Simulation summary

1. Cd2Zn3O5 (Imm2), Al substituting for Zn (site 1 of 2), 1 in 9: r2SCAN lattice parameter along the a axis 3.307 Å, b-axis length 16.77 Å, cell parameter along the c axis 4.800 Å, mean distance between the dopant and its 4 nearest neighbours 1.795 Å, per-atom volume change ΔV/V$_{0}$ -0.582 %
2. BaCu2HfSe4 (I222), (001) surface, 12.7 Å film: PET-OMat-S (machine-learned potential) surface energy 0.1 J/m2
3. cubic Ru$_{7}$Zr$_{4}$Ge$_{6}$ (Im-3m), Sb incorporated on the Ge sublattice, 1 out of 12: HSE06 density of states N(E) averaged over approximately E$_{F}$ ± 0.4 eV 0.380 states/eV per atom
4. (010)-oriented monoclinic PdPtBa$_{2}$ surface (P2$_{1}$/m), 6.9 Å thick film: SG4 surface energy 0.7 J/m2
5. Ba4BiSe2 (I41/amd), La substituting for Ba, 1 in 16: r2SCAN substitution energy E$_{sub}$ 0.8 eV
6. (001)-oriented monoclinic SnSrS$_{2}$ surface (P2$_{1}$/m), 11.8 Å thick film: r2SCAN conduction band minimum below the vacuum level 2.0 eV
7. cubic trisilver arsenate (P-43n), Zn incorporated on the Ag sublattice, 1 out of 12: PBEsol density of states N(E) averaged over approximately E$_{F}$ ± 0.4 eV 0.056 states/eV per atom
8. orthorhombic ordered Cd$_{0.6}$Hg$_{0.4}$Te (Imm2): HSE06 calculated minimum vertical band gap 0.771 eV
9. Sc2CoAs (Amm2), P substituting for As, 1 in 6: PBEsol density of states N(E) averaged over approximately E$_{F}$ ± 0.4 eV 0.734 states/eV per atom
10. K2MgGeS4 (I-42m), (100) surface, 3.8 Å film: mBEEF (remark: doubtful: it includes the strain energy of another functional's geometry) surface energy 0.3 J/m2
11. hexagonal WZrN$_{2}$ (P-6m2), neutral W antisite on the Zr site, vs. pure elements, 32 atoms/cell: MACE-MPA-0 (machine-learned potential) E$_{f}$ 2.6 eV
12. Au3Cu, (0001) film, about 12 Å thick ({0001} on the underlying hexagonal axes), with Zn for the outermost Au: vdW-DF-cx (remark: doubtful) density of states N(E) averaged over approximately E$_{F}$ ± 0.2 eV 0.357 states/eV per atom
13. (100)-oriented orthorhombic Al$_{2}$Au$_{3}$ surface (Pnma), 11.9 Å thick film: r2SCAN+D4 density of states N(E) averaged over approximately E$_{F}$ ± 0.2 eV 0.325 states/eV per atom
14. monoclinic arsenic(II) sulfide (C2/m), Br incorporated on the S sublattice, 1 out of 24: optPBE-vdW substitution energy E$_{sub}$ 0.7 eV
15. TiFeIrGa (F-43m): LDA calculated electronic band gap 0.0 eV
16. monoclinic HfCu$_{2}$S$_{3}$ (P2$_{1}$/m): PBEsol formation energy from the elements -0.9 eV/atom